First-principles data

| Compound | Symmetry | Method | Result |
|---|---|---|---|
| Y6PtTe5 | C2/m | r2SCAN+rVV10 | partial DOS of Y 4d states at E_F per eV and Y atom 0.35; partial DOS of Pt 5d states at E_F per eV and Pt atom 0.069; partial DOS of Te 5s states at E_F per eV and Te atom 0.002; partial DOS of Te 5p states at E_F per eV and Te atom 0.044 |
| orthorhombic CdCl5LiNa2 | Cmc21 | HSE06 hybrid DFT | calculated band gap 5.14 eV |
| RbInVBr6 | P-31c | r2SCAN+U+rVV10 | nearest-neighbour V–Br distance 2.64 Å; nearest-neighbour In–Br distance 2.69 Å; nearest-neighbour Rb–Br distance 3.37 Å |
| tetragonal As2Ni4Zr | P42/mnm | r2SCAN meta-GGA | magnetic moment 0.08 μ_B/atom |
| tetragonal InIrPtSc | I-4m2 | r2SCAN meta-GGA | bulk modulus B_0 178 GPa |
| HfTi2AuN | P4/mmm | r2SCAN meta-GGA | real part of the dielectric function at 633 nm 2.2; dielectric loss factor ε″ at 633 nm wavelength 22 |
| hexagonal Bi2TiZr6 | P-62m | r2SCAN meta-GGA | DOS at E_F 0.51 per eV per atom |
| rhombohedral AgLaMg6 | R-3m | r2SCAN meta-GGA | principal component of the electric field gradient at the lanthanum site -4.02 ×10²¹ V/m²; EFG asymmetry parameter η at the La site 0.00; magnitude of C_Q(La) 20.0 MHz; highest La NQR frequency 4.29 MHz; principal component of the electric field gradient at the silver site 5.36 ×10²¹ V/m²; EFG asymmetry parameter η at the Ag site 0.00 |
| monoclinic FeMn2O12P3 | C2/c | HSE06 hybrid DFT | calculated band gap 2.09 eV |
| hexagonal P4Rh6Sr | P-6m2 | r2SCAN meta-GGA | maximum ρλ over the transport axes 19.3 ×10⁻¹⁶ Ω m² |
| tetragonal Co3Ir | I4/mmm | r2SCAN meta-GGA | mean atomic volume 12.0 Å³ per atom |
| monoclinic BeCl4KTl | P21/m | r2SCAN+rVV10 | calculated E_g^dir (with SOC) 4.68 eV |
| cubic IrMgNbZn | F-43m | r2SCAN meta-GGA | E_form -0.40 eV atom⁻¹ |
| SrPd4CuSb2 | R-3m | r2SCAN meta-GGA | principal component of the electric field gradient at the strontium site -0.74 ×10²¹ V/m²; EFG asymmetry parameter η at the Sr site 0.00; magnitude of C_Q(Sr) 5.49 MHz; highest Sr NQR frequency 0.915 MHz; principal component of the electric field gradient at the copper site -1.44 ×10²¹ V/m²; EFG asymmetry parameter η at the Cu site 0.00 |
| tetragonal Au3Ba2In4Pd | P-4m2 | r2SCAN meta-GGA | plasma frequency 4.21 eV; rms band velocity at the Fermi level 5.74 ×10⁵ m/s; resistivity–mean free path product (ρλ) 16.8 ×10⁻¹⁶ Ω m²; smallest principal plasma frequency 3.45 eV; largest intraband plasma frequency 4.54 eV; figure of merit ρλ along the optimal transport axis 14.1 ×10⁻¹⁶ Ω m² |
| C13H19NO2 | Cc | r2SCAN+rVV10 | average Bader volume of C 8.8 Å3; average Bader volume of H 6.0 Å3; average Bader volume of O 16.9 Å3; average Bader volume of N 9.8 Å3 |
| tetragonal B2Hf3Ru5 | P4/mbm | r2SCAN meta-GGA | ε_2^inter(3 eV) 25; ε_2^inter(5 eV) 13 |
| orthorhombic In2MgZr | Cmmm | r2SCAN meta-GGA | CIE 1976 lightness 80; a* -2; CIELAB yellow-blue coordinate b* -3; chroma C* 3 |
| TiFe3Rh4 | P4/mmm | r2SCAN meta-GGA | titanium 3d occupation number per atom 2.8; mean energy of the filled titanium 3d states measured from the Fermi level -3.05 eV; iron 3d occupation number per atom 6.4; mean energy of the filled iron 3d states measured from the Fermi level -4.08 eV; rhodium 4d occupation number per atom 8.4; mean energy of the filled rhodium 4d states measured from the Fermi level -3.47 eV |
| orthorhombic CoDySi | Pnma | r2SCAN meta-GGA | absorptive part ε_2 of the interband dielectric function averaged from 800 to 2500 nm 27 |
| hexagonal Co4PtV | P6/mmm | r2SCAN meta-GGA | real part of the dielectric function at 633 nm -0.36; dielectric loss factor ε″ at 633 nm wavelength 30 |
| YCuAl | P-62m | r2SCAN meta-GGA | plasma frequency 3.73 eV; rms band velocity at the Fermi level 4.05 ×10⁵ m/s; resistivity–mean free path product (ρλ) 15.4 ×10⁻¹⁶ Ω m²; smallest principal plasma frequency 3.42 eV; largest intraband plasma frequency 4.27 eV; figure of merit ρλ along the optimal transport axis 11.8 ×10⁻¹⁶ Ω m² |
| triclinic C24H24I2S2Si2 | P-1 | r2SCAN+rVV10 | CB effective mass m_e* at 7° from the a* direction 2.7 m_0; effective mass of electrons at an angle of 2° to the crystallographic b axis 9.7 m_0 |
| orthorhombic O6U2Y | Imm2 | r2SCAN+U | density of states effective mass for electrons 5.7 m_0; 300 K effective density of conduction-band states N_C 3.4e+20 per cm³; E(next same-spin CB) − E(lowest CB) 0.07 eV; m_h* 16 m_0; m_h* (DOS) 19 m_0; 300 K effective density of valence-band states N_V 2.1e+21 per cm³ |